Calculated properties

According to HSE06 with spin–orbit coupling, free holes in lithium ammonium monofluorophosphate (P2_1/c, monoclinic) (remark: The holes are so heavy that they may hop rather than move in bands, which the calculation assumes) has a Seebeck coefficient S at room temperature and doping concentration 1e+18 cm⁻³ of 818 μV/K, a Seebeck coefficient S at room temperature and doping concentration 1e+19 cm⁻³ of 620 μV/K, a Seebeck coefficient S at room temperature and doping concentration 1e+20 cm⁻³ of 422 μV/K and a Seebeck coefficient S at room temperature and doping concentration 1e+21 cm⁻³ of 224 μV/K. According to r2SCAN, PdNa2S2 (Cmc2_1, orthorhombic) has an optical dielectric constant of 6.08, an ionic permittivity of 4.75, a n of 2.46, a birefringence of 0.909, a sub-bandgap reflectance of 0.179 and an electronic polarizability of 15.0 Å³ per formula unit. According to PBEsol with spin–orbit coupling, ordered Hf0.25Ti0.75N (Cmmm, orthorhombic) has a plasma energy ħω_p of 7.1 eV, a Fermi velocity vF (rms) of 0.69 ×10⁶ m/s, a logarithmic average phonon frequency ω_log of 32 meV, a coupling-weighted RMS phonon energy of 40 meV, an EPC constant λ × second moment of the phonon energy ⟨ω²⟩ of 1200 meV² and a λ-weighted median phonon energy of 29 meV. According to r2SCAN, HfLa2O5 (Cmcm, orthorhombic) (600 K) has a frequency below which phonons contribute 50% of κL of 54 1/cm and a frequency below which phonons contribute 90% of κL of 197 1/cm.